Calculated properties

rev-vdW-DF2 on r2SCAN+rVV10 geometries run on hydrogenated amorphous silicon, with 10% H (modelled as H12Si108), reaction Si-H + H2 → Si-H + H2 of one molecule with one Si-H bond, at one 1.5 Å bond picked for a low product, with the attacked Si bonded to 1 H and 3 Si, and the leaving H to 1 Si (remark: not checked against measurements; a learned potential made the glass; some cells of the glass have a lower form; counted from a lower form of the glass) finished: energy of the molecule beside the bond before it reacts (relative to the free gas and the empty glass) = -0.15 eV
PBEsol run on ScAl3 [Pm-3m, no. 221], vacancies created by randomly removing Sc atoms, 5.8 per 100 lattice sites, or 23% of the Sc sites finished: density of states at the Fermi level = 0.32 states/(eV atom)
HSE06 on r2SCAN+rVV10 geometries run on a free-standing (112) film of 4 cation layers cut from tetragonal (P42/nmc) HfO2, indexed on a 3.6 × 3.6 × 5.2 Å cell, bare (remark: not checked against measurements) finished: energy of the crystal that it was cut from relative to the bulk monoclinic (P21/c) phase = 154.7 meV per cation
RPBE on rescaled rev-vdW-DF2 geometries run on inward carbon diffusion at PtSi(011) (Si-terminated), axes b < a < c, 1.3 C atoms/nm², from its most stable site on the surface to that up to 2.37 Å deep (remark: not checked against measurements; the saddle leads to a state with a displaced host atom) finished: overall barrier (without zero-point energy) = 1.29 eV
r2SCAN run on amorphous In-Ga-Zn oxide (In:Ga:Zn = 4:2:3), In atom (bonded to 5 O; 3.79 Å from the defect) at an O vacancy holding one H (charge +1; as H on metal; the missing O was bonded to 2 In and 2 Ga; nearest metals Ga at 1.8 Å, Ga at 2.1 Å, In at 2.5 Å, In at 2.5 Å and Zn at 3.2 Å) (remark: not checked against measurements; a learned potential made the glass; without the cell's charged background, about 0.2 eV higher per unit of positive charge; with the core hole its sign may differ) finished: initial-state In 1s binding-energy shift (relative to its element's mean in the defect-free film) = -0.23 eV, initial-state In 1s binding-energy shift (relative to the same atom without the defect) = -0.12 eV
r2SCAN run on Mn at the symmetric [1-100] tilt grain boundary with (11-21) boundary plane in hcp Ru, one solute atom per 0.84 nm² (remark: only its sign was checked against measurements; the host has moments that may be an artifact) finished: Rice-Wang change in the work of separation per solute atom (negative if embrittling) (solute at its most stable site on either fracture surface) = -0.82 eV, change in the work of separation per area (solute at its most stable site on either fracture surface) = -0.16 J/m²
B2GP-PLYP-D3(BJ)//ωB97X-D3(BJ) run on gaseous In(SiH3)3, name: tris(silyl)indium (remark: not checked against measurements) finished: vertical ionization energy = 8.69 eV, adiabatic ionization energy = 7.88 eV, vertical electron affinity = 1.09 eV, adiabatic electron affinity = 1.37 eV, anion vertical detachment energy = 1.96 eV
rev-vdW-DF2//r2SCAN+rVV10 run on clean InAs(001)-β2(2×4), reaction AsH3(g) → AsH2* + H* (dissociative adsorption) at the two atoms of one dimer (bare As and bare As), the dimer is a top one, 2.96 nm² cell (remark: not checked against measurements) finished: adsorption energy before reaction (negative if bound) = -0.40 eV, reaction energy (from the separated reactants to the product) = 0.14 eV